DFT results

Task: estimate the r²SCAN result for a Si-on-Hf substitution neighboring a Si-on-Hf substitution (SiHf–SiHf) in monoclinic hafnia (net charge -2 e) (remark: such values missed their lab check, which had only other elements).
Answer: initial-state ΔBE(Hf 4f) vs. defect-free crystal (single atom at r = 2.7 Å from defect center) -0.10 eV and initial-state ΔBE(Hf 4f) vs. defect-free crystal (single atom at r = 4.3 Å from defect center) -0.60 eV